Calculated properties

the aqueous cleavage of the Ge-Ge bond of Ge(OH)-Ge at a corner of a ten-atom cage cut from germanium and capped with H, as on a (111) face (a cluster model of germanium) by water, 3 further explicit waters, in pure water, associative path by PBE0-D3(BJ)/SMD//B3LYP-D4 (remark: this method missed its lab check; ωB97M-V's barriers for Ge and SiGe are far above those from measured etch rates) => free energy of activation ΔG_act (25 °C, max. rise from reactants or any prior minimum) 136.3 kJ mol⁻¹, log₁₀(k_TST/s⁻¹) per bond (pure H₂O, 25 °C) -11.1
Si-Ge bond breaking by H2O in the water-solvated SiH₂(GeH₃)-GeH₃ cluster model of SiGe, 1 further explicit water, in pure water, direct path with no adduct by ωB97M-V/SMD//B3LYP-D4 (remark: this method missed its lab check; ωB97M-V's barriers for Ge and SiGe are far above those from measured etch rates) => free energy of activation ΔG_act (25 °C, max. rise from reactants or any prior minimum) 142.5 kJ mol⁻¹, log₁₀(k_TST/s⁻¹) per bond (pure H₂O, 25 °C) -12.2
Ge–Si oxidation by H₂O₂(aq) in SiGe modeled as the GeH₂(SiH₃)-SiH₃ cluster, 6 further explicit waters, etchant at 1 mol/L, an alternative to the lowest path found, one-step oxidation by PBE0-D3(BJ)/SMD//B3LYP-D4 (remark: this method missed its lab check; ωB97M-V's barriers for Ge and SiGe are far above those from measured etch rates) => free energy of activation ΔG_act (25 °C, max. rise from reactants or any prior minimum) 111.3 kJ mol⁻¹
Si-O bond breaking by H2O in the water-solvated SiH₂(GeH₃)-OH cluster model of SiGe, 3 further explicit waters, in pure water, an alternative to the lowest path found, direct path with no adduct by ωB97M-V/C-PCM//B3LYP-D4 (remark: this method missed its lab check) => free energy of activation ΔG_act (25 °C, max. rise from reactants or any prior minimum) 98.8 kJ mol⁻¹
Si–O bond cleavage in Si(OH)₂F-OSiH₃ (a cluster model of SiO₂) by F⁻ in aqueous solution, 2 further explicit waters, etchant at 1 mol/L, associative path by PBE0-D3(BJ)/SMD//B3LYP-D4 (remark: this method missed its lab check) => free energy of activation ΔG_act (25 °C, max. rise from reactants or any prior minimum) 48.9 kJ mol⁻¹, log10 of the pseudo-first-order Eyring rate constant per bond in s⁻¹ at 25 °C and 1 mol/L etchant 4.2
Zr–O bond cleavage by HCl in the zirconium silicate cluster model ZrF₃-OSi(OH)₃ in aqueous solution, 3 further explicit waters, etchant at 1 mol/L, its parts already together, a path on which the metal first binds the new group by LC-ωPBE-D3(BJ)/SMD//B3LYP-D4 (remark: this method missed its lab check; the metal has fewer neighbors than in many solids, so may react far more easily than its film; the metal may hold too few waters; ωB97M-V's barriers on metals are below measured ones; forms with a further bridge, which can be much lower, were left out) => free energy of activation ΔG_act (25 °C, max. rise from reactants or any prior minimum) 42.5 kJ mol⁻¹, log10 of the Eyring rate constant per bond (s⁻¹) at 25 °C and 1 M preassociated etchant 5.3
aqueous cleavage of the Si-H bond of Si-H on the dimer of a nine-atom cage cut from Si(100) and capped with H (a cluster model of silicon) by HF2⁻ with NH4⁺, 3 further explicit waters, etchant at 1 mol/L, its parts already together, associative path by ωB97M-V/SMD//B3LYP-D4 (remark: this method missed its lab check) => free energy of activation ΔG_act (25 °C, max. rise from reactants or any prior minimum) 117.6 kJ mol⁻¹, log10 of the Eyring rate constant per bond (s⁻¹) at 25 °C and 1 M preassociated etchant -7.8
the aqueous cleavage of the Si-H bond of SiH2(CH3)-H (a cluster model of hydrogen-rich SiC or SiCO) by F⁻, 3 further explicit waters, etchant at 1 mol/L, an alternative to the lowest path found, associative path by ωB97M-V/SMD//B3LYP-D4 (remark: this method missed its lab check; rough, as a constrained structure stands in for a saddle) => free energy of activation ΔG_act (25 °C, max. rise from reactants or any prior minimum) 111.1 kJ mol⁻¹
Si–Si bond rupture on H₂O attack in aqueous medium (silicon represented by the cluster SiH(SiH₃)₂–SiH₃), 6 further explicit waters, in pure water, associative path by PBE0-D3(BJ)/SMD//B3LYP-D4 (remark: this method missed its lab check) => free energy of activation ΔG_act (25 °C, max. rise from reactants or any prior minimum) 131.9 kJ mol⁻¹, log₁₀(k_TST/s⁻¹) per bond (pure H₂O, 25 °C) -10.3
the aqueous cleavage of the Si-O bond of Si(OH)2F-OH by F⁻ with NH4⁺, 3 further explicit waters, etchant at 1 mol/L, its parts already together, associative path by r2SCAN-D4/SMD//B3LYP-D4 (remark: this method missed its lab check) => free energy of activation ΔG_act (25 °C, max. rise from reactants or any prior minimum) 46.6 kJ mol⁻¹, log10 of the Eyring rate constant per bond (s⁻¹) at 25 °C and 1 M preassociated etchant 4.6
aqueous reaction between the HF₂⁻ anion and SiH₂(OH)-H that breaks the Si–H bond, 3 further explicit waters, etchant at 1 mol/L, associative path by ωB97M-V/C-PCM//B3LYP-D4 (remark: this method missed its lab check) => free energy of activation ΔG_act (25 °C, max. rise from reactants or any prior minimum) 52.2 kJ mol⁻¹, log10 of the pseudo-first-order Eyring rate constant per bond in s⁻¹ at 25 °C and 1 mol/L etchant 3.7
Si-Si bond oxidation of SiH₃-SiH₃ (silicon cluster model) by H₂O₂ in aqueous solution, 6 further explicit waters, etchant at 1 mol/L, an alternative to the lowest path found, one-step oxidation by ωB97M-V/SMD//B3LYP-D4 (remark: this method missed its lab check) => free energy of activation ΔG_act (25 °C, max. rise from reactants or any prior minimum) 132.1 kJ mol⁻¹
wet-etch step in which OH⁻(aq) breaks the Si-Si bond of Si(OH)₃-Si(GeH₃)₃ (cluster model of SiGe), 3 further explicit waters, etchant at 1 mol/L, associative path by ωB97M-V/SMD//B3LYP-D4 (remark: this method missed its lab check) => free energy of activation ΔG_act (25 °C, max. rise from reactants or any prior minimum) 54.4 kJ mol⁻¹, log10 of the pseudo-first-order Eyring rate constant per bond in s⁻¹ at 25 °C and 1 mol/L etchant 3.3, log10 of the dilute-limit bimolecular TST rate constant per bond in M⁻¹ s⁻¹ at 25 °C 6.5
breaking of the Si-N bond by F⁻(aq) in silicon nitride modeled as the cluster SiF₃-NHSiF₃, 3 further explicit waters, etchant at 1 mol/L, an alternative to the lowest path found, associative path by r2SCAN-D4/SMD//B3LYP-D4 (remark: this method missed its lab check; ωB97M-V's Si-N barriers are far below those from measured etch rates) => free energy of activation ΔG_act (25 °C, max. rise from reactants or any prior minimum) 43.8 kJ mol⁻¹
Si–O bond cleavage in SiH(GeH₃)₂-OH (a cluster model of SiGe) by HF together with H₃O⁺ in aqueous solution, 3 further explicit waters, etchant at 1 mol/L, its parts already together, associative path by r2SCAN-D4/SMD//B3LYP-D4 (remark: this method missed its lab check) => free energy of activation ΔG_act (25 °C, max. rise from reactants or any prior minimum) 48.3 kJ mol⁻¹, log10 of the Eyring rate constant per bond (s⁻¹) at 25 °C and 1 M preassociated etchant 4.3
cleavage of the Si–Si bond in the Si cluster model Si(SiH₃)F₂-SiH₃ by aqueous F⁻, 2 further explicit waters, etchant at 1 mol/L, an alternative to the lowest path found, associative path by r2SCAN-D4/SMD//B3LYP-D4 (remark: this method missed its lab check; rough, as a constrained structure stands in for a saddle) => free energy of activation ΔG_act (25 °C, max. rise from reactants or any prior minimum) 62.6 kJ mol⁻¹
H₂O₂/F⁻ oxidation of the Si-Si bond in the silicon cluster model SiF₃-SiH₃, in water, 3 further explicit waters, etchant at 1 mol/L, its parts already together, an alternative to the lowest path found, multistep oxidation by ωB97M-V/C-PCM//B3LYP-D4 (remark: this method missed its lab check) => free energy of activation ΔG_act (25 °C, max. rise from reactants or any prior minimum) 38.7 kJ mol⁻¹
aqueous-phase scission of the silicon–nitrogen bond in Si(CH₃)(OH)₂-NHSiH₃ (a molecular model for SiCN) by the H₂F₃⁻ ion, 3 further explicit waters, etchant at 1 mol/L, associative path by LC-ωPBE-D3(BJ)/SMD//B3LYP-D4 (remark: this method missed its lab check; ωB97M-V's Si-N barriers are far below those from measured etch rates) => free energy of activation ΔG_act (25 °C, max. rise from reactants or any prior minimum) 59.1 kJ mol⁻¹, log10 of the pseudo-first-order Eyring rate constant per bond in s⁻¹ at 25 °C and 1 mol/L etchant 2.4
the aqueous cleavage of the Ge-O bond of GeF3-OSi(OH)3 (a cluster model of a silicate of Ge) by H3PO4, 3 further explicit waters, etchant at 1 mol/L, an alternative to the lowest path found, associative path by ωB97M-V/C-PCM//B3LYP-D4 (remark: this method missed its lab check; rough, as a constrained structure stands in for a saddle) => free energy of activation ΔG_act (25 °C, max. rise from reactants or any prior minimum) 65.7 kJ mol⁻¹
the aqueous oxidation of the Ge-Ge bond of GeH2(OH)-GeH3 (a cluster model of germanium) by peracetic acid with HF, 3 further explicit waters, etchant at 1 mol/L, its parts already together, multistep oxidation by LC-ωPBE-D3(BJ)/SMD//B3LYP-D4 (remark: this method missed its lab check; ωB97M-V's barriers for Ge and SiGe are far above those from measured etch rates) => free energy of activation ΔG_act (25 °C, max. rise from reactants or any prior minimum) 135.3 kJ mol⁻¹, log10 of the Eyring rate constant per bond (s⁻¹) at 25 °C and 1 M preassociated etchant -10.9
aqueous-phase scission of the hafnium–oxygen bond in Hf(OH)₃-OHf(OH)₃ (a molecular model for HfO₂) by H₃PO₄, 1 further explicit water, etchant at 1 mol/L, an alternative to the lowest path found, a path on which the metal first binds the new group by r2SCAN-D4/SMD//B3LYP-D4 (remark: this method missed its lab check; the metal has fewer neighbors than in many solids, so may react far more easily than its film; the metal may hold too few waters; ωB97M-V's barriers on metals are below measured ones; forms with a further bridge, which can be much lower, were left out) => free energy of activation ΔG_act (25 °C, max. rise from reactants or any prior minimum) 53.2 kJ mol⁻¹
aqueous-phase scission of the tin–oxygen bond in Sn(OH)F₂-OSn(OH)₃ (a molecular model for SnO₂) by the OH⁻ ion, 3 further explicit waters, etchant at 1 mol/L, hydrolysis by ωB97M-V/SMD//B3LYP-D4 (remark: this method missed its lab check; the metal has fewer neighbors than in many solids, so may react far more easily than its film; the metal may hold too few waters; ωB97M-V's barriers on metals are below measured ones; forms with a further bridge, which can be much lower, were left out) => free energy of activation ΔG_act (25 °C, max. rise from reactants or any prior minimum) 53.6 kJ mol⁻¹, log10 of the pseudo-first-order Eyring rate constant per bond in s⁻¹ at 25 °C and 1 mol/L etchant 3.4
silicon nitride wet-etch step in which aqueous HF with HCl breaks the Si-N bond of the model cluster Si(NHSiH₃)₂(NH₂)-NH₂, 3 further explicit waters, etchant at 1 mol/L, its parts already together, associative path by PBE0-D3(BJ)/SMD//B3LYP-D4 (remark: this method missed its lab check; ωB97M-V's Si-N barriers are far below those from measured etch rates) => free energy of activation ΔG_act (25 °C, max. rise from reactants or any prior minimum) 56.7 kJ mol⁻¹, log10 of the Eyring rate constant per bond (s⁻¹) at 25 °C and 1 M preassociated etchant 2.9
cleavage of the Sn–O bond between Sn(OH)₃ and OGa(OH)₂(H₂O) by HF₂⁻ in aqueous solution (cluster model, In/Ga/Zn/Sn oxide such as IGZO or ITO), 3 further explicit waters, etchant at 1 mol/L, a path on which the metal first binds the new group by PBE0-D3(BJ)/SMD//B3LYP-D4 (remark: this method missed its lab check; the metal has fewer neighbors than in many solids, so may react far more easily than its film; the metal may hold too few waters; ωB97M-V's barriers on metals are below measured ones; forms with a further bridge, which can be much lower, were left out) => free energy of activation ΔG_act (25 °C, max. rise from reactants or any prior minimum) 33.4 kJ mol⁻¹, log10 of the pseudo-first-order Eyring rate constant per bond in s⁻¹ at 25 °C and 1 mol/L etchant 6.9
aqueous cleavage of the Si-O bond of SiF-O at a corner of the cube Si8O12, whose other corners bear H (a cluster model of SiO2) by HF2⁻, 3 further explicit waters, etchant at 1 mol/L, an alternative to the lowest path found, associative path by LC-ωPBE-D3(BJ)/SMD//B3LYP-D4 (remark: this method missed its lab check) => free energy of activation ΔG_act (25 °C, max. rise from reactants or any prior minimum) 59.5 kJ mol⁻¹
aqueous Si(SiH₃)₃–Br + F⁻ reaction (Si–Br scission, cluster model of Si after halogen etching), no further explicit waters, etchant at 1 mol/L, direct path with no adduct by r2SCAN-D4/SMD//B3LYP-D4 (remark: this method missed its lab check; rough, as its top isn't a saddle; with so few waters the barrier may be far off) => free energy of activation ΔG_act (25 °C, max. rise from reactants or any prior minimum) 17.4 kJ mol⁻¹, log10 of the pseudo-first-order Eyring rate constant per bond in s⁻¹ at 25 °C and 1 mol/L etchant 9.7
Si–O bond cleavage in Si(OH)₃-OB(OH)₂ (a borosilicate glass cluster model) by H₂F₃⁻ in aqueous solution, 3 further explicit waters, etchant at 1 mol/L, associative path by r2SCAN-D4/SMD//B3LYP-D4 (remark: this method missed its lab check) => free energy of activation ΔG_act (25 °C, max. rise from reactants or any prior minimum) 39.4 kJ mol⁻¹, log10 of the pseudo-first-order Eyring rate constant per bond in s⁻¹ at 25 °C and 1 mol/L etchant 5.9
aqueous-phase scission by HCl of the In–O linkage in the [In(OH)₃–OSi(OH)₃]⁻ cluster representing a silicate of indium, 3 further explicit waters, etchant at 1 mol/L, its parts already together, an alternative to the lowest path found, a path on which the metal first binds the new group by PBE0-D3(BJ)/SMD//B3LYP-D4 (remark: this method missed its lab check; the metal has fewer neighbors than in many solids, so may react far more easily than its film; the metal may hold too few waters; ωB97M-V's barriers on metals are below measured ones; forms with a further bridge, which can be much lower, were left out) => free energy of activation ΔG_act (25 °C, max. rise from reactants or any prior minimum) 26.8 kJ mol⁻¹
Si–O bond breaking in Si(OH)₃-OSn(OH)₃ (a cluster representing tin silicate) via H₃O⁺-assisted hydrolysis in water, 3 further explicit waters, etchant at 1 mol/L, an alternative to the lowest path found, associative path by ωB97M-V/SMD//B3LYP-D4 (remark: this method missed its lab check; the metal has fewer neighbors than in many solids, so may react far more easily than its film; the metal may hold too few waters; forms with a further bridge, which can be much lower, were left out) => free energy of activation ΔG_act (25 °C, max. rise from reactants or any prior minimum) 64.5 kJ mol⁻¹
aqueous hydrolysis of the Si–O bond in the Ti silicate model cluster Si(OH)₃-OTi(OH)₃ with the assistance of H₃PO₄, 3 further explicit waters, etchant at 1 mol/L, associative path by PBE0-D3(BJ)/SMD//B3LYP-D4 (remark: this method missed its lab check; the metal has fewer neighbors than in many solids, so may react far more easily than its film; the metal may hold too few waters; forms with a further bridge, which can be much lower, were left out) => free energy of activation ΔG_act (25 °C, max. rise from reactants or any prior minimum) 87.4 kJ mol⁻¹, log10 of the pseudo-first-order Eyring rate constant per bond in s⁻¹ at 25 °C and 1 mol/L etchant -2.5
Al-N bond breaking by H2O in the water-solvated Al(NH₂)₂(NH₃)-NHAl(NH₂)₂(NH₃) cluster model of AlN, 3 further explicit waters, in pure water, hydrolysis by ωB97M-V/C-PCM//B3LYP-D4 (remark: this method missed its lab check; the metal has fewer neighbors than in many solids, so may react far more easily than its film; the metal may hold too few waters; ωB97M-V's barriers on metals are below measured ones; forms with a further bridge, which can be much lower, were left out) => free energy of activation ΔG_act (25 °C, max. rise from reactants or any prior minimum) 31.5 kJ mol⁻¹, log₁₀(k_TST/s⁻¹) per bond (pure H₂O, 25 °C) 7.3
NH₃-assisted hydrolysis of the Si–H bond in SiF₃-H in aqueous solution, 3 further explicit waters, etchant at 1 mol/L, associative path by ωB97M-V/C-PCM//B3LYP-D4 (remark: this method missed its lab check) => free energy of activation ΔG_act (25 °C, max. rise from reactants or any prior minimum) 94.3 kJ mol⁻¹, log10 of the pseudo-first-order Eyring rate constant per bond in s⁻¹ at 25 °C and 1 mol/L etchant -3.7